DFT results

Task: estimate the DFT-LDA result for Cl substituting for C (next to 6 Zr) in Zr3TiC4 [Pm-3m] (1 in 16) (remark: doubtful: it includes the strain energy of another functional's geometry).
Answer: substitution energy E_sub -0.09 eV

Q: What does HSE06@PBE give for rock-salt rubidium chloride(001) (6.7 Å film)?
A: The theoretical bandgap energy is 5.96 eV.
As measured, bulk RbCl (rocksalt, Fm-3m) has a band gap of 8.2 eV (80 K, direct, Γ15(3/2)-Γ1 interband threshold, optical absorption).